Calculated properties

| compound | space group | system | method | remark | result |
|---|---|---|---|---|---|
| ScCrN2 | R-3m | (10-11) surface, ending in half a plane of Cr over N | DFT-r2SCAN | - | perpendicular relaxation of the outermost chromium atoms away from the slab's central plane -0.35 Å |
| SrMoAsO6 | P312 | (10-10) surface, terminated by 2 O over Sr, from the bulk band edges | r2SCAN+U | - | ionisation energy 4.35 eV |
| 4H-SiC | P63mc | Al on Si's site next to As on Si's site | DFT-HSE06 | - | pair binding energy (Al_Si^{-1} + As_Si^{+1} -> (Al_Si-As_Si)^{0}, energy released on pairing) 0.45 eV |
| Hf3SiO8 | I-42m | V_O, site 8i at 0.2 0.2 0.42 | DD-RSH-CAM | - | transition level (+2/0) above E_v 4.89 eV; transition level (+2/0) below E_c 2.63 eV; acceptor level (0/−1) above E_v 6.35 eV; acceptor level (0/−1) below E_c 1.16 eV; double acceptor level (−1/−2) above E_v 6.74 eV; double acceptor level (−1/−2) below E_c 0.78 eV |
| barium yttrium oxide (Ba2Y2O5) | C2/m | Ba_Y | DFT-HSE06 | further charges may be stable | acceptor level (0/−1) above E_v 1.04 eV; acceptor level (0/−1) below E_c 3.31 eV |
| schreibersite (Fe3P) | - | V_Fe^{0}, site 8g at 0.01 0.14 0.25, Fe-rich | DFT-r2SCAN | - | unrelaxed formation energy E_f 1.02 eV; change in net magnetisation -2 μ_B |
| monoclinic HfO2 | P21/c | F_O-N_O pair | DFT-HSE06 | - | metastable double donor level (+2/+1) above E_v 1.71 eV; metastable double donor level (+2/+1) below E_c 3.97 eV; metastable donor level (+1/0) above E_v 1.22 eV; metastable donor level (+1/0) below E_c 4.47 eV |
| Ce2NI3 | C2/m | - | r2SCAN+rVV10 | - | calculated smallest direct band-gap energy E_g,dir 0.18 eV; calculated E_g (with SOC) 0.16 eV |